tetragonal GaScN2 (P-4m2, no. 115)
functional: MACE-MPA-0 (machine-learned potential)
energy per atom referenced to the P-6m2 structure: 16.38 meV atom⁻¹

orthorhombic BeSiN2 (Pna21)
functional: r²SCAN
remark: doubtful: it includes the strain energy of another functional's geometry
energy per atom referenced to the P-6m2 structure: -1175 meV atom⁻¹

hexagonal GaS (P63mc, no. 186)
functional: PET-OMAD-S (machine-learned potential)
remark: doubtful: it includes the strain energy of another functional's geometry
energy per atom referenced to the P-6m2 structure: 0.13 meV atom⁻¹

hexagonal SiSb (P63/mmc, no. 194)
functional: r²SCAN
remark: doubtful: it includes the strain energy of another functional's geometry
energy per atom referenced to the P-6m2 structure: -482.4 meV atom⁻¹

orthorhombic BN (Fmm2, no. 42)
functional: vdW-DF-cx
energy per atom referenced to the P-6m2 structure: 3.47 meV atom⁻¹

L10 AuCu (P4/mmm, no. 123)
functional: PET-OMAD-S (machine-learned potential)
energy per atom referenced to the P-6m2 structure: -80.92 meV atom⁻¹

B2 TiCu, starting from the CsCl-type structure
functional: PBEsol
remark: doubtful: it includes the strain energy of another functional's geometry
energy per atom referenced to the P-6m2 structure: -130.4 meV atom⁻¹

YNb (R-3m)
functional: PET-OMAD-S (machine-learned potential)
energy per atom referenced to the P-6m2 structure: 2.92 meV atom⁻¹

rhombohedral CoCu (R-3m, no. 166)
functional: LDA
remark: doubtful: it includes the strain energy of another functional's geometry
energy per atom referenced to the P-6m2 structure: -18.79 meV atom⁻¹

zinc-blende SiGe
functional: PBEsol
energy per atom referenced to the P-6m2 structure: -6.37 meV atom⁻¹

moissanite-6H (SiC)
functional: LAK
remark: doubtful: it includes the strain energy of another functional's geometry
energy per atom referenced to the P-6m2 structure: -477.3 meV atom⁻¹

Mg2Zn (R32)
functional: PW91
remark: doubtful: it includes the strain energy of another functional's geometry
energy per atom referenced to the P-6m2 structure: -2.46 meV atom⁻¹